DFT results

According to r²SCAN+rVV10, Cs3AuS2 in #167 has a number of 5p electrons per cesium atom in filled states of 6.0, a band center ε_5p − E_VBM of occupied Cs states of -8.53 eV, a number of 5d electrons per gold atom in filled states of 9.6, a band center ε_5d − E_VBM of occupied Au states of -3.25 eV, a number of 3p electrons per sulfur atom in filled states of 5.2 and a band center ε_3p − E_VBM of occupied S states of -1.36 eV.